r²SCAN predicts that Cu4AlS4 in #121 has a reflectance at a wavelength of 450 nm of 23 %, a reflectance at a wavelength of 550 nm of 18 %, a reflectance at a wavelength of 633 nm of 13 % and a reflectance at a wavelength of 650 nm of 12 %.
r2SCAN+U predicts that FeGeMoO6 in #102 has a dNN(Ge–O) of 1.88 Å, a dNN(Mo–O) of 1.93 Å and a dNN(Fe–O) of 1.99 Å.